Simulation summary

formula	symmetry	case	method	remark	maximum displacement of a host atom from its unrelaxed position [Å]
Ga₃N₂P	P3m1	neutral gallium-site vacancy (next to 1 N), 24-site supercell	r2SCAN meta-GGA	-	0.433
Cs₂SbSnH	P1̄	neutral copper in an interstitial position, 30-site supercell	r2SCAN meta-GGA	-	0.981
Ba2CuGa3Ge4	P-4m2	neutral H interstitial, 30-atom cell	r2SCAN meta-GGA	-	0.412
MgSc₂VO₆	P1	neutral argon in an interstitial position, 30-site supercell	HSE06 hybrid DFT	-	1.163
Ta₈Mo	I4/mmm	neutral nitrogen in an interstitial position, 27-site supercell	r2SCAN meta-GGA	-	0.364
nickelous sulfate (NiSO₄)	Cmcm	neutral nickel self-interstitial, 36-site supercell	r2SCAN meta-GGA	not the ground state	0.078
Ca₃Ga₄Al₂	C2/m	neutral oxygen in an interstitial position, 27-site supercell	r2SCAN meta-GGA	-	0.725
Ca₃Ir₄Ge₄	I4̄3m	neutral boron in an interstitial position, 33-site supercell	r2SCAN meta-GGA	-	0.847
Sn₃Ge₄	P1̄	neutral tin self-interstitial, 28-site supercell	r2SCAN meta-GGA	-	1.424
Ga₃BN₂As₂	Cm	neutral gallium-site vacancy (site 2 of 3), 32-site supercell	r2SCAN meta-GGA	-	0.385
InAl₅N₅P	P3m1	neutral oxygen in an interstitial position, 48-site supercell	r2SCAN meta-GGA	-	0.598
Cs₃PdH₅	P4/mbm	neutral helium in an interstitial position, 36-site supercell	r2SCAN meta-GGA	-	0.340
KAlC2O6	R-3	neutral O interstitial, 40-atom cell	r2SCAN meta-GGA	-	0.814
MgLaCu₂Ga₂	C2/m	neutral helium in an interstitial position, 24-site supercell	r2SCAN meta-GGA	-	0.318
MgLa₂CBi	P4/mmm	neutral boron in an interstitial position, 40-site supercell	r2SCAN meta-GGA	-	0.082
Na₄MgSi₂Se₆	C2	neutral selenium-site vacancy (site 1 of 3), 26-site supercell	r2SCAN meta-GGA	-	0.344
Cu₂ZnGeS₂Se₂	Fmm2	neutral argon in an interstitial position, 40-site supercell	r2SCAN meta-GGA	-	1.565
KTi₂F₇	Cmmm	neutral titanium self-interstitial, 30-site supercell	r2SCAN meta-GGA	doubtful: the cell may not be fully relaxed	0.857
TiCo₂Pt	P4₂/mmc	neutral hydrogen in an interstitial position, 32-site supercell	DFT (PBEsol)	-	0.097
CdZn₂O₃	Cc	neutral hydrogen in an interstitial position, 36-site supercell	r2SCAN meta-GGA	-	0.520
BaZnIn₆	P4/mmm	neutral hydrogen in an interstitial position, 32-site supercell	r2SCAN meta-GGA	-	0.226
TaWV₂S₈	P6̄m2	neutral hydrogen in an interstitial position, 36-site supercell	rVV10	-	0.206
Al7P2As3Sb2	R3m	neutral Al interstitial, 56-atom cell	r2SCAN meta-GGA	-	2.061
LiLa₂SbO₆	P2₁/c	neutral hydrogen in an interstitial position, 40-site supercell	r2SCAN meta-GGA	-	0.481